Computed values

We ran PBEsol on LuMoO4Cl (space group P-1) and found that its computed direct band gap is 3.118 eV.
We ran optPBE-vdW on the Y2TeSe(11-20) surface (space group P63/mmc) (10.2 Å film) and found that its work function is 3.18 eV.
When the FePt5(10-10) surface (space group P-62m) (12.4 Å film) is calculated with HSE03, the work function is 5.15 eV.
We ran OFR2 on LaAlSiO5 (space group C2/c) (remark: doubtful) and found that its m_h* (harmonic average over directions) is 3.076 mₑ.
We ran r2SCAN+rVV10 on the FeRh5Ga4(101) surface (space group P4/mmm) (11.7 Å film) and found that its work function is 4.23 eV.
We ran PBEsol on Pd3AuBi2Sb6 (space group R-3) and found that its lowest optical-branch frequency at the BZ center (negative for an imaginary mode) is 38.15 cm⁻¹.
We ran HSEsol on TiTe (space group Pnma) and found that its electronic density of states near the Fermi level (within about 0.4 eV) is 0.452 states/eV per atom.
We ran BEEF-vdW on a manganese-on-chromium substitution (Mn_Cr) in CrRh7 (space group Fm-3m) (1 in 4) (remark: doubtful) and found that its net spin magnetization integrated over the cell is 8.862 Bohr magnetons.
We ran HISS on NaCd2InS4 (space group I-42m) and found that its computed band gap is 2.99 eV.
When the (10-10) surface of Sc3RuGa2Al3 (space group P-62m) (17.2 Å film) is calculated with r²SCAN, the surface energy is 1.67 J/m^2.
We ran PBEsol on the (100) surface of UAsS (space group I4/mmm) (5.7 Å film) and found that its surface energy is 1.27 J/m^2.
When a two-dimensional (2D) nanosheet of HfPtSe2Te2 (space group Cm) (3 layers) is calculated with rVV10, the cleavage energy E_cl is 0.46 J/m^2.
When the Ta4NbMo5(110) surface (space group P4/mmm) (9.0 Å film) is calculated with r²SCAN, the work function is 4.61 eV.
We ran r2SCAN+rVV10 on Cu incorporated on the B sublattice (6-fold site) in B4Mg (space group No. 62) (1 in 32) and found that its substitutional energy is 2.97 eV.
We ran vdW-DF2 on a neutral O vacancy in Ba2CoReO6 (space group Fm-3m) (40-atom cell) (remark: not the ground state) and found that its net spin magnetization integrated over the cell is 7.997 Bohr magnetons and its maximum atom-resolved spin moment is 2.180 Bohr magnetons.
When the SrAuP(100) surface (space group Immm) (6.4 Å film) is calculated with r2SCAN+SOC, the electronic density of states near the Fermi level (within about 0.2 eV) is 0.303 states/eV per atom.